First-principles data

DFT-HSE06 predicts that LaMg2NbN4 [Pmn21] has an optical dielectric constant of 5.38, an optical index n of 2.32, a double refraction of 0.140, an optical reflectivity at photon energies below E_g of 0.158 and an electronic polarizability of 17.0 Å³ per formula unit.